Simulation summary

r2SCAN+rVV10 predicts that HfCp2Cl2 adsorbed on bare Co(0001) (intact molecule, surface coverage 1.19 nm^-2) has a d_min(Hf_ads-Co_surf) of 3.04 Å, a d_min(Cl_ads-Co_surf) of 2.40 Å, a largest Hf-Cl bond length change, adsorbed minus free molecule of 0.281 Å, a largest Hf-C bond length change, adsorbed minus free molecule of 0.055 Å and a largest Δd(C-C) on adsorption of -0.016 Å.